Calculated properties

Compound  Space group  Case  Method  Remark  Result
tetragonal CuAlI4  I-4, no. 82  -  PBEsol  -  volume 35.6 Å³/atom
trigonal ZrSn2S5Se  P3m1, no. 156  -  rVV10  -  formation energy -0.84 eV/atom
rhombohedral CoPdNi2  R3m, no. 160  +2.4% biaxial strain parallel to (0001)  PBEsol  -  magnetic moment 0.87 μB/atom
cubic Y3TiO  Pm-3m, no. 221  -  PBEsol  without LO-TO splitting  highest zone-center phonon 368 cm-1
Cd6S5Se  C2/m  -  HISS  -  calculated band gap 1.36 eV
beta-MoGe2  -  +1.6% uniaxial deformation along [001], cell otherwise fixed  r²SCAN  without LO-TO splitting  highest zone-center phonon 253 cm-1
monoclinic MgMn3STe3  C2, no. 5  -  HSE06  -  calculated band gap 2.06 eV
monoclinic CaGaH5  P21, no. 4  -  HSE06  -  calculated band gap 3.29 eV